With HSE06, we obtain for the (110) surface of RuCuZn2 in Fm-3m (4.2 Å film) (remark: doubtful: it includes the strain energy of another functional's geometry) a surface energy of 1.36 J/m2.
Calculations on As2 Ga3 Sb1 in P31m with LDA yield a calculated band gap of 0.00 eV.
With HSE06, we obtain for a neutral Zn-on-Mg antisite (Zn(Mg)) (4-fold site) in Mg2 S5 Te1 Zn4 in P3 (36-atom supercell, referenced to the pure elements) (remark: doubtful: it includes the strain energy of another functional's geometry) a formation energy of 1.24 eV.
Calculations on Hg incorporated on the Tl sublattice (Hg(Tl)) in Cl4 F2 Sn1 Tl2 in C2/m (1/8 substitution) with PBEsol0 yield a calculated gap between filled and empty levels of 1.888 eV, a net spin moment of the cell of 1 μB and a largest spin moment on one atom of 0.489 μB.
With r2SCAN, we obtain for Sc incorporated on the Hf sublattice (Sc(Hf)) (14-fold site) in B1 Ge2 Hf6 in P31m (1/18 substitution) a lattice constant a of 7.282 Å, a lattice constant c of 3.573 Å, a mean distance from the doped site to its 2 nearest neighbours of 2.517 Å and a change in volume per atom of 0.163 %.
With MACE-MPA-0+D3(BJ) (machine-learned potential), we obtain for Mg2 O8 Sn3 in C2/m a volume of 12.6 Å³/atom.
With vdW-DF3-opt2, we obtain for a neutral Te vacancy (V(Te)) in As1 Te1 Y1 in P4/nmm (48-atom supercell, referenced to the pure elements) (remark: doubtful: it includes the strain energy of another functional's geometry) a formation energy of 1.84 eV.
With PBEsol, we obtain for Ni3 Ta2 Zn1 in P63/mmc a calculated band gap of 0.00 eV.
With v2-sregTM, we obtain for the (010) face of Ag1 Ir1 Mo1 W1 in Pmm2 (11.2 Å thick film) a density of states within about 0.2 eV of the Fermi level of 0.872 states/eV per atom.
With LDA, we obtain for a neutral In vacancy (V(In)) (site 2 of 4) in As2 Ga3 In4 Sb5 in P1 (28-atom supercell) a density of states within about 0.4 eV of the Fermi level of 0.464 states/eV per atom.
Calculations on a neutral C-on-Si antisite (4-fold site) in GeSi4C4Sn in Cm (30-atom cell) with HSE06 (remark: doubtful: the cells may differ in a second way, such as a distortion that only some of them made, so their differences needn't come from the stated change) yield a density of states within about 0.4 eV of the Fermi level of 0.072 states/eV per atom.
Calculations on the (100) face of Al1 As2 In2 P1 in I-4m2 (6.2 Å thick film) with PBEsol yield a surface energy of 0.72 J/m2.